When CF₃CO adsorbed on Ir(111) with an O precoverage of 5.8 nm⁻² (in-plane cell area 1.03 nm²) is calculated with RPBE//rev-vdW-DF2 (remark: the same calculation in rev-vdW-DF2 missed its lab check on clean surfaces), the formation energy (against H2O(g), CH4(g), HF(g) and H2(g)) is 5.29 eV and the change in adsorption energy from the clean surface (positive if weaker) is 0.32 eV.